Computed values

formula & space group & case & theory & result & expt. \\
\hline
anti-NiAs-type niobium mononitride & - & Ge_{Nb} center, site fraction 1/18 & DFT (r2SCAN) & lattice constant a 2.976 Å; c 5.595 Å; mean distance between the dopant and its 6 nearest neighbours 2.348 Å; relative change in mean atomic volume 0.685 % & - \\
monoclinic FePSe & #14 & - & DFT (r2SCAN) & lattice constant a 5.709 Å; b 5.684 Å; c 5.768 Å; crystallographic density Dx 6.357 g cm⁻³; average nearest-neighbor distance 2.290 Å; ∠(a, c) of the conventional cell 112.3 deg & density 6.2 g/cm³ (arsenopyrite type, 298 K, X-ray density) \\
trigonal ordered Ta0.5Nb0.5WSe4 & #156 & substitutional vanadium impurity at the tungsten site (site 2 of 2), site fraction 1/8 & r2SCAN+rVV10 & lattice constant a 3.382 Å; c 25.97 Å; mean distance between the dopant and its 6 nearest neighbours 2.504 Å; relative change in mean atomic volume -0.117 % & - \\
trigonal niobium monosulfide & #156 & Na_{Nb} center, site fraction 1/18 & DFT (r2SCAN) & lattice constant a 3.312 Å; c 3.322 Å; mean distance between the dopant and its 6 nearest neighbours 2.576 Å; relative change in mean atomic volume 0.983 % & - \\
triclinic Cu2ZnSiTe4 & #1 & - & hybrid DFT (HSE06) & lattice constant a 7.326 Å; b 7.329 Å; c 8.506 Å; crystallographic density Dx 5.624 g cm⁻³; average nearest-neighbor distance 2.560 Å; average nearest-neighbor distance around Te (CN = 4) 2.599 Å & Cu2ZnSiTe4 (tetragonal): density 5.795 g/cm³ (from X-ray cell) \\
RbKHgTe & F-43m & Ba substituting for K, 1 in 8 & DFT (r2SCAN) & lattice constant a 8.497 Å; mean distance between the dopant and its 8 nearest neighbours 3.616 Å; relative change in mean atomic volume 1.064 % & - \\
trigonal Zr2NbCN2 & #164 & Si_{C} center, x_Si = 25% & DFT (r2SCAN) & lattice constant a 3.281 Å; c 7.982 Å; mean distance between the dopant and its 6 nearest neighbours 2.465 Å; relative change in mean atomic volume 4.196 % & - \\
monoclinic ordered W0.5Mo0.5S2 & #8 & Nb_{Mo} center (site 1 of 2), site fraction 1/6 & r2SCAN+D3(BJ) & lattice constant a 5.521 Å; b 3.187 Å; c 24.45 Å; mean distance between the dopant and its 6 nearest neighbours 2.436 Å; relative change in mean atomic volume -0.138 % & - \\
Zr2Pt2GaSb & Fdd2 & Pb substituting for Sb, 1 in 4 & DFT (r2SCAN) & lattice constant a 8.932 Å; b 8.899 Å; c 12.61 Å; mean distance between the dopant and its 4 nearest neighbours 2.803 Å; relative change in mean atomic volume 0.708 % & - \\
tetragonal Hf3Ge2 & #127 & W_{Hf} center (6-fold site), site fraction 1/18 & DFT (r2SCAN) & lattice constant a 7.099 Å; c 3.666 Å; mean distance between the dopant and its 6 nearest neighbours 2.741 Å; relative change in mean atomic volume -1.477 % & - \\
cubic CoSeS & #198 & - & DFT (r2SCAN) & lattice constant a 5.631 Å & - \\
Sr6NbO8 & I4/mmm & Cl substituting for O (6-fold site), 1 in 16 & DFT (r2SCAN) & lattice constant a 7.240 Å; c 10.24 Å; mean distance between the dopant and its 6 nearest neighbours 2.725 Å; relative change in mean atomic volume 3.856 % & - \\